{"formula": "wurtz-stannite AgCd2GaSe4", "sg": "Pmn21", "xc": "r²SCAN + spin-orbit coupling", "remark": "The undoped crystal's own electrons and holes change the coefficient by 10 μV/K or more up to 10¹⁸ per cm³ at 900 K, and the second set's often at heavier doping and lower temperature too. Those values hang on the gap, and on giving electrons and holes the same relaxation time. r2SCAN usually makes a gap too narrow. HSE06 gives these bands a gap of 1.46 eV", "600 K conductivity-to-relaxation-time ratio (undoped) [×10¹⁸ per Ω m s]": 0.00034, "900 K conductivity-to-relaxation-time ratio (undoped) [×10¹⁸ per Ω m s]": 0.015}
{"formula": "Ca2Mg2GeSi", "sg": "P4mm", "xc": "r²SCAN + spin-orbit coupling", "remark": "The undoped crystal's own electrons and holes change the coefficient by 10 μV/K or more up to 10¹⁸ per cm³ at 300 K, up to 10¹⁹ at 600 K and up to 10²⁰ at 900 K, and the second set's often at heavier doping and lower temperature too. Those values hang on the gap, and on giving electrons and holes the same relaxation time. r2SCAN usually makes a gap too narrow. HSE06 gives these bands a gap of 0.45 eV", "conductivity-to-relaxation-time ratio (undoped, a direction, 300 K) [×10¹⁸ per Ω m s]": 0.029, "conductivity-to-relaxation-time ratio (undoped, a direction, 600 K) [×10¹⁸ per Ω m s]": 1.2, "conductivity-to-relaxation-time ratio (undoped, a direction, 900 K) [×10¹⁸ per Ω m s]": 5.2, "undoped electrical conductivity over relaxation time along the c axis at room temperature [×10¹⁸ per Ω m s]": 0.0054, "undoped electrical conductivity over relaxation time along the c axis at 600 K [×10¹⁸ per Ω m s]": 0.30, "undoped electrical conductivity over relaxation time along the c axis at 900 K [×10¹⁸ per Ω m s]": 1.4}
{"formula": "BaYAuTe2Se", "sg": "Cmcm", "xc": "r²SCAN + spin-orbit coupling", "remark": "The undoped crystal's own electrons and holes change the coefficient by 10 μV/K or more up to 10¹⁸ per cm³ at 900 K, and the second set's often at heavier doping and lower temperature too. Those values hang on the gap, and on giving electrons and holes the same relaxation time. r2SCAN usually makes a gap too narrow. HSE06 gives these bands a gap of 1.18 eV", "conductivity-to-relaxation-time ratio (undoped, a direction, 600 K) [×10¹⁸ per Ω m s]": 0.0011, "conductivity-to-relaxation-time ratio (undoped, a direction, 900 K) [×10¹⁸ per Ω m s]": 0.035, "σb/τ (undoped, 600 K) [×10¹⁸ per Ω m s]": 0.00043, "σb/τ (undoped, 900 K) [×10¹⁸ per Ω m s]": 0.014, "undoped electrical conductivity over relaxation time along the c axis at 600 K [×10¹⁸ per Ω m s]": 0.00035, "undoped electrical conductivity over relaxation time along the c axis at 900 K [×10¹⁸ per Ω m s]": 0.011}
{"formula": "AgHg2InS4", "sg": "I-42m", "xc": "r²SCAN + spin-orbit coupling", "remark": "The undoped crystal's own electrons and holes change the coefficient by 10 μV/K or more up to 10¹⁹ per cm³ at 600 K and up to 10²⁰ at 900 K, and the second set's often at heavier doping and lower temperature too. Those values, of which some even have their sign reversed, hang on the gap, and on giving electrons and holes the same relaxation time. r2SCAN usually makes a gap too narrow. HSE06 gives these bands a gap of 0.90 eV", "conductivity-to-relaxation-time ratio (undoped, a direction, 300 K) [×10¹⁸ per Ω m s]": 0.010, "conductivity-to-relaxation-time ratio (undoped, a direction, 600 K) [×10¹⁸ per Ω m s]": 0.30, "conductivity-to-relaxation-time ratio (undoped, a direction, 900 K) [×10¹⁸ per Ω m s]": 1.1, "undoped electrical conductivity over relaxation time along the c axis at room temperature [×10¹⁸ per Ω m s]": 0.012, "undoped electrical conductivity over relaxation time along the c axis at 600 K [×10¹⁸ per Ω m s]": 0.35, "undoped electrical conductivity over relaxation time along the c axis at 900 K [×10¹⁸ per Ω m s]": 1.2}
{"formula": "Sc3AsTe3", "sg": "P21/m", "xc": "r²SCAN + spin-orbit coupling", "remark": "The undoped crystal's own electrons and holes change the coefficient by 10 μV/K or more up to 10²⁰ per cm³ at 300 K, up to 10²¹ at 600 K and up to 10²¹ at 900 K, and the second set's often at heavier doping and lower temperature too. Those values, of which some even have their sign reversed, hang on the overlap, and on giving electrons and holes the same relaxation time. r2SCAN can close a real gap", "σ/τ (undoped, best-conducting axis, 300 K) [×10¹⁸ per Ω m s]": 47, "σ/τ (undoped, best-conducting axis, 600 K) [×10¹⁸ per Ω m s]": 54, "σ/τ (undoped, best-conducting axis, 900 K) [×10¹⁸ per Ω m s]": 62, "undoped electrical conductivity over relaxation time along the second principal axis at room temperature [×10¹⁸ per Ω m s]": 36, "undoped electrical conductivity over relaxation time along the second principal axis at 600 K [×10¹⁸ per Ω m s]": 40, "undoped electrical conductivity over relaxation time along the second principal axis at 900 K [×10¹⁸ per Ω m s]": 43}
{"formula": "cubic Li2CdSn", "sg": "F-43m", "xc": "HSE06 + spin-orbit coupling", "300 K conductivity-to-relaxation-time ratio (undoped) [×10¹⁸ per Ω m s]": 21, "600 K conductivity-to-relaxation-time ratio (undoped) [×10¹⁸ per Ω m s]": 27, "900 K conductivity-to-relaxation-time ratio (undoped) [×10¹⁸ per Ω m s]": 35}
{"formula": "orthorhombic AgTiF5", "sg": "Immm", "xc": "r²SCAN + spin-orbit coupling", "conductivity-to-relaxation-time ratio (undoped, a direction, 900 K) [×10¹⁸ per Ω m s]": 0.00030, "σb/τ (undoped, 900 K) [×10¹⁸ per Ω m s]": 0.00014, "undoped electrical conductivity over relaxation time along the c axis at 900 K [×10¹⁸ per Ω m s]": 0.00029}
{"formula": "cubic PbS2", "sg": "Pa-3", "xc": "r²SCAN + spin-orbit coupling", "remark": "The undoped crystal's own electrons and holes change the coefficient by 10 μV/K or more up to 10¹⁹ per cm³ at 900 K, and the second set's often at heavier doping and lower temperature too. Those values hang on the gap, and on giving electrons and holes the same relaxation time. r2SCAN usually makes a gap too narrow. HSE06 gives these bands a gap of 1.00 eV", "600 K conductivity-to-relaxation-time ratio (undoped) [×10¹⁸ per Ω m s]": 0.011, "900 K conductivity-to-relaxation-time ratio (undoped) [×10¹⁸ per Ω m s]": 0.21}